DFT results

[HSE06] interstitial oxygen near the 4H-SiC(11-20)/SiO2 interface, 1.0 Å into the amorphous SiO2 from interface 2, bonded to 2 Si at charge +2, bonded to 2 Si at charge -2 (remark: one site in one model; its rebonding leaves an atom further out short of a bond; this method missed its lab check): C-13 A_iso for the atom with the most unpaired spin in the -1 charge state = 94.5 MHz